tetragonal Gd₅Pd₂Sb (I4/mcm), (102) facet by DFT-r2SCAN -> WF 3.19 eV
AuGeTe (P-3m1), (0001) surface by r²SCAN+D4 -> E_surf 0.14 J m-2
LiBiO3 (Pccn) by DFT-r2SCAN -> volume 11.8 Å³/atom
K2HgSnTe4 (I-42m) by r²SCAN+rVV10 -> volume 34.0 Å³/atom
tetragonal Ag₂CeSi₂ (I4/mmm), (001) facet by DFT-r2SCAN -> E_surf 1.22 J m-2
PbAlO(BO3) (Pnma) by DFT-HSE06 -> E_form -2.39 eV per atom
tetragonal BaLa₂O₇Sc₂ (I4/mmm) by DFT-r2SCAN -> incompressibility 147 GPa
monoclinic C₅Zr₆ (C2/m), dilute solid solution of nickel by DFT-r2SCAN -> solution energy of Ni on the C site 1.45 eV, E_sol(Ni_C) at the solubility limit 2.14 eV, Ni_C defect relaxation volume ΔV_rel 8.3 Å^3
Na3GdI2Br4 (C2) by DFT-HSE06 -> calculated energy gap 4.35 eV
beta-BiCsS₂ by HSE06 with spin-orbit coupling -> minimum direct gap minus fundamental gap from HSE06 with spin-orbit coupling 0.18 eV, spin–orbit lowering of the HSE06 gap Eg 0.25 eV
tetragonal HfNTa (P4/nmm) by DFT-r2SCAN -> modulus of elasticity in shear 124 GPa, Young's modulus 317 GPa
monoclinic InNbO₄, (010) facet by DFT-r2SCAN -> VBM depth below vacuum 7.31 eV
rhombohedral Cu₆MgS₆ (R3̄m) by DFT-r2SCAN -> volume 16.5 Å³/atom
orthorhombic Cd₃SeTe₂ (Cmc2₁) by DFT-HSE06 -> calculated energy gap 1.57 eV
cubic Laves phase Be₂Cu by DFT-r2SCAN -> ρ 5.11 g/cm^3, E_coh 3.98 eV per atom, D(EF) 0.143 per eV per atom
Ni5ZrO4(BO3)2 (Pnma) by r²SCAN+U -> calculated Eg (with SOC) 3.38 eV